{"formula": "H replacing O in the TiN(001)/m-ZrO₂(010)/TiN(001) stack with 5.5 additional O per square nanometre", "case": "2.0 Å from the electrode's outer plane at interface 1, at a site bonded to 1 Ti + 2 Zr, 9.2×10¹³ per cm²", "xc": "DFT (PBEsol)", "remark": "one site in one model; the defect moves or rebonds away from this site; includes another atom's leaving its site", "defect-induced gain in Bader electrons of the electrode": 1.44, "Bader effective charge of the H atom (negative = electrons gained) [e]": 0.62}
{"formula": "V_O in an W(110)/a-HfO₂/W(110) stack with 6.2 extra O atoms per nm²", "case": "1.4 Å from the electrode's outer plane at interface 2, at a site bonded to 1 Hf + 3 W, 8.8×10¹³ per cm²", "xc": "DFT (r2SCAN)", "remark": "one site in one model", "defect-induced gain in Bader electrons of the electrode": 1.12, "shortest W–W interatomic distance across the vacancy [Å]": 2.64}
{"formula": "substitutional Y on the Hf site in the TiN(111)/orthorhombic Hf₀.₅Zr₀.₅O₂/TiN(111) stack with 5.6 extra O atoms per nm²", "case": "2.9 Å from the electrode's outer plane at interface 1, at a site bonded to 7 O, 6.3×10¹³ per cm²", "xc": "LAK", "remark": "one site in one model", "defect-induced gain in Bader electrons of the electrode": -0.39, "Bader effective charge of the Y atom (negative = electrons gained) [e]": 2.18}
{"formula": "hydrogen on oxygen's site in a stack of monoclinic HfO₂(001) sandwiched between TiN(111) electrodes", "case": "2.0 Å from the electrode's outer plane at interface 1, at a site bonded to 2 Hf + 1 Ti, 6.3×10¹³ per cm²", "xc": "LAK", "remark": "one site in one model", "defect-induced gain in Bader electrons of the electrode": 0.00, "Bader effective charge of the H atom (negative = electrons gained) [e]": -0.75}